Simulation summary

r2SCAN with HSE06's shift run on a-Ge-Te-S-Se (24 at.% Te, 18 at.% S and 14 at.% Se, balance Ge) (remark: a learned potential made the glass; this method failed a lab check: Tauc gap, between like materials) finished: calculated Tauc band gap = 0.828 eV
r2SCAN with HSE06's shift run on amorphous B-H-N (40 at.% H and 19 at.% N, balance B, mass density 2.139 g cm⁻³) (remark: a learned potential made the glass; this method failed a lab check: refractive index) finished: real part of the refractive index at 633 nm = 2.232
r2SCAN+rVV10 run on amorphous Si-C-H (37 at.% C and 5 at.% H, balance Si, mass density 2.432 g cm⁻³) (remark: a learned potential made the glass) finished: Young's modulus E = 167 GPa, mean bond length ⟨d⟩ = 2.020 angstrom, energy of formation from the elements = 0.236 eV per atom, hydrostatic pressure P = -5.4 GPa
a learned potential run on amorphous AlSiOxNy (Al:Si = 51:49, O:N = 75:25) finished: density ρ = 2.745 g/cm^3, number density = 81.78 atoms/nm³, mean coordination of the cations = 4.143
r2SCAN+rVV10 run on amorphous Zr0.53La0.23Hf0.12Ti0.12O1.885 (remark: a learned potential made the glass) finished: density ρ = 5.952 g/cm^3, Young's modulus E = 116 GPa, average cation coordination = 6.50, mean bond length ⟨d⟩ = 2.212 angstrom, energy of formation from the elements = -3.68 eV per atom
r2SCAN run on amorphous Ge0.07Se0.73S0.2 (remark: a learned potential made the glass) finished: static dielectric constant = 8.21
r2SCAN run on amorphous Zr0.58La0.42O1.79 (remark: a learned potential made the glass) finished: static dielectric constant = 24.4
r2SCAN run on amorphous Zr0.44La0.22Al0.2Hf0.14O1.79 (remark: a learned potential made the glass) finished: static dielectric constant = 19.2
r2SCAN run on amorphous Hf0.54La0.24Zr0.12Si0.1O1.88 (remark: a learned potential made the glass) finished: static dielectric constant = 19.8
r2SCAN run on amorphous La65Hf35 oxide (remark: a learned potential made the glass) finished: static dielectric constant = 23.4
r2SCAN run on amorphous Ge11Se89 (remark: a learned potential made the glass) finished: static dielectric constant = 7.35
r2SCAN with HSE06's shift run on amorphous Ge–Se (10 at.% Ge and 90 at.% Se) (remark: a learned potential made the glass; this method failed a lab check: Tauc gap, between like materials) finished: calculated Tauc band gap = 1.58 eV
r2SCAN with HSE06's shift run on amorphous Al59Si22Zr19 oxynitride with 7% N (remark: a learned potential made the glass) finished: calculated Tauc band gap = 5.35 eV, real part of the refractive index at 633 nm = 1.782
r2SCAN run on amorphous Ta0.55Zr0.22Al0.15Si0.08O2.2 (remark: a learned potential made the glass) finished: static dielectric constant = 15.8
HSE06 run on amorphous As18Se82 (remark: a learned potential made the glass) finished: calculated Eg excluding tail states = 2.20 eV
r2SCAN run on amorphous As0.33Sb0.31Se0.1S0.26 (remark: a learned potential made the glass) finished: static dielectric constant = 22.1
r2SCAN run on amorphous Zr42Hf32Si26 oxide (remark: a learned potential made the glass) finished: static dielectric constant = 16.8
r2SCAN run on amorphous Al0.83Lu0.12Si0.05O1.525 (remark: a learned potential made the glass) finished: static dielectric constant = 8.77
r2SCAN run on amorphous AlOxNy (O:N = 89:11) (remark: a learned potential made the glass) finished: static dielectric constant = 8.97
r2SCAN with HSE06's shift run on amorphous La0.65Zr0.18Al0.17O1.59 (remark: a learned potential made the glass) finished: calculated Tauc band gap = 5.29 eV, real part of the refractive index at 633 nm = 2.033
r2SCAN run on amorphous La0.5Ni0.44P0.06 (remark: a learned potential made the glass) finished: density ρ = 6.881 g/cm^3, mean coordination number ⟨r⟩ = 11.2, mean bond length ⟨d⟩ = 3.176 angstrom, energy of formation from the elements = -0.363 eV per atom
r2SCAN run on amorphous La0.62Hf0.38O1.69 (remark: a learned potential made the glass) finished: static dielectric constant = 23.1
r2SCAN run on amorphous Ni0.46Fe0.33B0.21 (remark: a learned potential made the glass) finished: density ρ = 7.897 g/cm^3, mean coordination number ⟨r⟩ = 11.9, mean bond length ⟨d⟩ = 2.415 angstrom, energy of formation from the elements = -0.0334 eV per atom
r2SCAN+rVV10 run on amorphous In0.71Si0.24Sn0.05O1.645 (remark: a learned potential made the glass) finished: density ρ = 5.796 g/cm^3, Young's modulus E = 93.2 GPa, average cation coordination = 5.22, mean bond length ⟨d⟩ = 2.052 angstrom, energy of formation from the elements = -2.08 eV per atom